crystal & space group & case & functional & remark & result \\
\hline
Heusler LuPd$_2$Sn & - & after r2SCAN structural relaxation & HSE06 & - & G/A (ballistic) across (001) 0.522 ×10¹⁵ S/m²; G/A (ballistic) across (110) 0.551 ×10¹⁵ S/m²; G/A (ballistic) across (111) 0.567 ×10¹⁵ S/m² \\
Li2Si & R-3m & r2SCAN structure & HSE06 & - & G/A (ballistic) across (0001) 0.190 ×10¹⁵ S/m²; G/A (ballistic) across (10$\bar{1}$0) 0.387 ×10¹⁵ S/m²; G/A (ballistic) across (11$\bar{2}$0) 0.381 ×10¹⁵ S/m²; G/A (ballistic) across (10$\bar{1}$1) 0.381 ×10¹⁵ S/m² \\
V$_2$B$_3$ & No. 63 & - & r2SCAN+SOC & not checked against measurements & G/A (ballistic) across (001) 0.858 ×10¹⁵ S/m²; G/A (ballistic) across (100) 0.750 ×10¹⁵ S/m²; G/A (ballistic) across (010) 0.613 ×10¹⁵ S/m²; G/A (ballistic) across (110) 0.747 ×10¹⁵ S/m²; G/A (ballistic) across (101) 0.768 ×10¹⁵ S/m²; G/A (ballistic) across (011) 0.854 ×10¹⁵ S/m² \\
post-perovskite NaIrO$_3$ & - & r2SCAN-relaxed structure, a < c < b & r2SCAN & - & G/A (ballistic) across (111) 0.652 ×10¹⁵ S/m² \\
fluorite-type AuIn$_2$ & - & after r2SCAN structural relaxation & HSE06 & - & G/A (ballistic) across (001) 0.678 ×10¹⁵ S/m²; G/A (ballistic) across (110) 0.675 ×10¹⁵ S/m²; G/A (ballistic) across (111) 0.700 ×10¹⁵ S/m² \\
TaCoSi & Pnma & r2SCAN structure, axes b < a < c & HSE06 & - & G/A (ballistic) across (111) 0.155 ×10¹⁵ S/m² \\
Li & No. 225 & after r2SCAN structural relaxation & HSE06 & - & G/A (ballistic) across (001) 0.752 ×10¹⁵ S/m²; G/A (ballistic) across (110) 0.795 ×10¹⁵ S/m²; G/A (ballistic) across (111) 0.780 ×10¹⁵ S/m² \\
B2 RhAl & Pm-3m & - & TASK & not checked against measurements & G/A (ballistic) across (001) 0.484 ×10¹⁵ S/m²; G/A (ballistic) across (110) 0.428 ×10¹⁵ S/m²; G/A (ballistic) across (111) 0.434 ×10¹⁵ S/m²; average Sharvin conductance per unit area over all plane orientations 0.447 ×10¹⁵ S/m² \\
Nb5B6 & Cmmm & r2SCAN structure, axes a < c < b & HSE06 & - & G/A (ballistic) across (111) 0.572 ×10¹⁵ S/m² \\
beta-MoB & - & - & PBEsol & not checked against measurements & G/A (ballistic) across (111) 1.07 ×10¹⁵ S/m²; average Sharvin conductance per unit area over all plane orientations 1.06 ×10¹⁵ S/m² \\
PtHg$_2$ & No. 123 & after r2SCAN structural relaxation & PBEsol & the lattice has imaginary phonons at 295 K in one or more functionals & G/A (ballistic) across (001) 0.525 ×10¹⁵ S/m²; G/A (ballistic) across (100) 0.539 ×10¹⁵ S/m²; G/A (ballistic) across (110) 0.663 ×10¹⁵ S/m²; G/A (ballistic) across (101) 0.496 ×10¹⁵ S/m²; G/A (ballistic) across (111) 0.487 ×10¹⁵ S/m² \\
K3Au5Tl & Imma & r2SCAN structure, axes a < c < b & LAK & - & G/A (ballistic) across (111) 0.222 ×10¹⁵ S/m² \\
Pd$_2$B & No. 58 & - & RPBE & not checked against measurements & G/A (ballistic) across (111) 0.559 ×10¹⁵ S/m²; average Sharvin conductance per unit area over all plane orientations 0.630 ×10¹⁵ S/m² \\
MoBe$_{12}$ & No. 139 & after r2SCAN structural relaxation & HSE06 & - & G/A (ballistic) across (001) 0.386 ×10¹⁵ S/m²; G/A (ballistic) across (100) 0.285 ×10¹⁵ S/m²; G/A (ballistic) across (110) 0.299 ×10¹⁵ S/m²; G/A (ballistic) across (101) 0.367 ×10¹⁵ S/m²; G/A (ballistic) across (111) 0.354 ×10¹⁵ S/m² \\
BaCuSn$_2$ & No. 63 & after r2SCAN structural relaxation, unit cell with c < a < b & LAK & - & G/A (ballistic) across (001) 0.449 ×10¹⁵ S/m²; G/A (ballistic) across (100) 0.434 ×10¹⁵ S/m²; G/A (ballistic) across (010) 0.208 ×10¹⁵ S/m²; G/A (ballistic) across (110) 0.432 ×10¹⁵ S/m²; G/A (ballistic) across (101) 0.410 ×10¹⁵ S/m²; G/A (ballistic) across (011) 0.443 ×10¹⁵ S/m² \\
ThCr2Si2-type SrCo$_2$Si$_2$ & - & after r2SCAN structural relaxation & r2SCAN+SOC & - & G/A (ballistic) across (001) 0.383 ×10¹⁵ S/m²; G/A (ballistic) across (100) 0.347 ×10¹⁵ S/m²; G/A (ballistic) across (110) 0.352 ×10¹⁵ S/m²; G/A (ballistic) across (101) 0.373 ×10¹⁵ S/m²; G/A (ballistic) across (111) 0.360 ×10¹⁵ S/m² \\